DFT results

intermetallic Ca$_4$LaIn$_5$ (P4/mmm)
functional: r²SCAN
Ca 3d partial density of states at the Fermi level per eV per Ca atom: 0.32
La 5d partial density of states at the Fermi level per eV per La atom: 0.82
La 4f partial density of states at the Fermi level per eV per La atom: 0.091
In 5s partial density of states at the Fermi level per eV per In atom: 0.042
In 5p partial density of states at the Fermi level per eV per In atom: 0.46

cadmium zinc selenide (CdZn$_4$Se$_5$) (P3m1)
functional: r²SCAN
4d-projected electron count per Cd site in the occupied bands: 10
cadmium 4d band centre (filled states only, valence band top at zero): -8.15 eV
3d-projected electron count per Zn site in the occupied bands: 10
zinc 3d band centre (filled states only, valence band top at zero): -6.67 eV
4p-projected electron count per Se site in the occupied bands: 5.2
selenium 4p band centre (filled states only, valence band top at zero): -2.63 eV